Simulation summary

## bare Ru(0001), tricarbonyl(2,3-dimethylbutadiene)ruthenium adsorbed on a full inhibitor layer of butylphosphonic acid (bound by BuPO3H2 → PC4H10O3* + ½ H2; 5.7 per nm²), 1.57 nm² cell, gas at 10 Pa
transition-state theory on optB88-vdW//r2SCAN+rVV10 results
remark: not checked against measurements; the reference layer relaxed to a lower form; with estimated vibrations
log10 θ_eq of the intact molecule at 250 °C, neglecting reactions: -7.8

## TiN(111), with a full layer of O in the places of the next N, and H on one O in three, tetrakis(dimethylamido)zirconium adsorbed, 0.93 nm² cell, gas at 10 Pa
transition-state theory on rev-vdW-DF2//r2SCAN+rVV10 results
remark: not checked against measurements; a lower, reacted state exists
log10 θ_eq of the intact molecule at 250 °C, neglecting reactions: -9.9

## Cu (111), bare, tetrakis(dimethylamido)hafnium adsorbed on a full inhibitor layer of 2,2,6,6-tetramethyl-3,5-heptanedione (enol) (bound by Hthd → C11H19O2* + ½ H2; 1.3 per nm²), less one molecule per cell,, 1.48 nm² periodic slab, gas held at 10 Pa
transition-state theory on rev-vdW-DF2//r2SCAN+rVV10 results
remark: not checked against measurements; with estimated vibrations
log10 θ_eq of the intact molecule at 250 °C, neglecting reactions: -5.4

## amorphous SiO2 functionalized with 4.1 Si-CH3 groups per square nanometer, butanethiol adsorbed, 1.45 nm² periodic slab, gas held at 10 Pa
transition-state theory on ωB97M-V//r2SCAN+rVV10 results
remark: not checked against measurements; one patch of a glass that a learned potential made; the slab may have a lower form
log10 θ_eq of the intact molecule at 250 °C, neglecting reactions: -7.2

## Mo (110), bare, MoCl5 adsorbed on a full inhibitor layer of pinacolborane (bound by HBpin → BC6H12O2* + ½ H2; 2.6 per nm²), less one molecule per cell,, 1.54 nm² periodic slab, gas held at 10 Pa
transition-state theory on r2SCAN+rVV10 results
remark: not checked against measurements; with estimated vibrations
log10 θ_eq of the intact molecule at 400 °C, neglecting reactions: 0.0

## a-HfO2 (6.7 OH/nm²), H2O adsorbed on a full inhibitor layer of butylphosphonic acid (bound by BuPO3H2 + OH* → PC4H10O3* + H2O; 3.3 per nm²), 1.19 nm² periodic slab, gas held at 10 Pa
transition-state theory on optB88-vdW//r2SCAN+rVV10 results
remark: r2SCAN+rVV10 missed its lab check on layers' densities and losses; includes a rearrangement of the surface; one patch of a glass that a learned potential made
log10 θ_eq of the intact molecule at 250 °C, neglecting reactions: -5.3

## amorphous Ta2O5 with 4.7 OH per nm², tetrakis(dimethylamido)hafnium adsorbed on a full inhibitor layer of ethanol (bound by EtOH + OH* → C2H5O* + H2O; 4.7 per nm²), 1.27 nm² cell, gas at 10 Pa
transition-state theory on optB88-vdW//r2SCAN+rVV10 results
remark: not checked against measurements; one patch of a glass that a learned potential made; the slab has a lower form; with estimated vibrations
log10 θ_eq of the intact molecule at 250 °C, neglecting reactions: -8.2

## W (110), bare, (dimethylamino)dimethyl(octyl)silane adsorbed, 1.48 nm² periodic slab, gas held at 10 Pa
transition-state theory on r2SCAN+rVV10 results
remark: crowded by its periodic images
log10 θ_eq of the intact molecule at 250 °C, neglecting reactions: 0.0

## a-MoO3 with 4.1 OH/nm² (Mo native oxide model), HfCl4 adsorbed on a full inhibitor layer of acetic acid (bound by AcOH + OH* → C2H3O2* + H2O; 4.1 per nm²), 1.46 nm² periodic slab, gas held at 10 Pa
transition-state theory on r2SCAN+rVV10 results
remark: not checked against measurements; a structure isn't fully relaxed; one patch of a glass that a learned potential made; the reference layer relaxed to a lower form; with estimated vibrations
log10 θ_eq of the intact molecule at 250 °C, neglecting reactions: -0.4

## non-crystalline Si3N4 with 4.3 surface NH2 and 4.3 surface NH per square nanometer, (tert-butyl)(dimethylamino)dimethylsilane adsorbed, 1.16 nm² periodic slab, gas held at 10 Pa
transition-state theory on HSE06-D3(BJ)//r2SCAN+rVV10 results
remark: not checked against measurements; one patch of a glass that a learned potential made; the slab has a lower form
log10 θ_eq of the intact molecule at 250 °C, neglecting reactions: -7.8

## a-TiO2 (4.1 OH/nm²), HfCl4 adsorbed, 1.46 nm² periodic slab, gas held at 10 Pa
transition-state theory on optB88-vdW//r2SCAN+rVV10 results
remark: not checked against measurements; one patch of a glass that a learned potential made
log10 θ_eq of the intact molecule at 250 °C, neglecting reactions: 0.0

## bare Pt(111), MoCl5 adsorbed on a full inhibitor layer of bis(dimethylamino)dimethylsilane (bound by SiMe2(NMe2)2 → SiC6H17N2* + ½ H2; 1.2 per nm²), less one molecule per cell,, 1.67 nm² cell, gas at 10 Pa
transition-state theory on rev-vdW-DF2//r2SCAN+rVV10 results
remark: not checked against measurements; its electronic state is in doubt; with estimated vibrations
log10 θ_eq of the intact molecule at 400 °C, neglecting reactions: 0.0